DFT results

## Cs2SrGeO4 (P21/c)
r²SCAN results
net spin moment: 0.00 Bohr magnetons per atom

## NiPd3O4 (Cmmm)
r2SCAN+U results
net spin moment: 0.00 Bohr magnetons per atom

## cubic ScMo$_{3}$C$_{3}$ (Pm-3m)
r²SCAN results
net spin moment: 0.00 Bohr magnetons per atom

## monoclinic MgGaAlSiN$_{4}$ (Pc)
r2SCAN+rVV10 results
net spin moment: 0.00 Bohr magnetons per atom

## BiAsSe3 (Pnma)
r2SCAN+rVV10 results
net spin moment: 0.00 Bohr magnetons per atom

## tetragonal NbV$_{3}$O$_{4}$(PO$_{4}$)$_{4}$ (P4)
r2SCAN+U results
net spin moment: 0.00 Bohr magnetons per atom

## MgBe4Se5 (I-4)
r2SCAN+rVV10 results
net spin moment: 0.00 Bohr magnetons per atom

## cubic Ba$_{2}$BiGeO$_{6}$ (Fm-3m)
r2SCAN+rVV10 results
net spin moment: 0.00 Bohr magnetons per atom

## BaBiO2I (Cmcm)
HSE06+D3 results
net spin moment: 0.00 Bohr magnetons per atom

## rhombohedral Ba$_{6}$Cu$_{3}$Sn$_{3}$SbTe$_{16}$ (R3c)
HSE results
net spin moment: 0.00 Bohr magnetons per atom

## tetragonal MgNi$_{4}$P$_{3}$ (P4/mmm)
r²SCAN results
net spin moment: 0.00 Bohr magnetons per atom

## orthorhombic CdZn$_{2}$(CN$_{2}$)$_{3}$ (F222)
r2SCAN+rVV10 results
net spin moment: 0.00 Bohr magnetons per atom

## Ag3PSe4 (P-43m)
HSE results
net spin moment: 0.00 Bohr magnetons per atom

## cubic ScOs$_{3}$C (Pm-3m)
r²SCAN results
net spin moment: 0.00 Bohr magnetons per atom

## Sc3Mg7N2 (P63/mmc)
r²SCAN results
net spin moment: 0.00 Bohr magnetons per atom

## cubic LiAg$_{2}$Zn (Fm-3m)
r²SCAN results
net spin moment: 0.00 Bohr magnetons per atom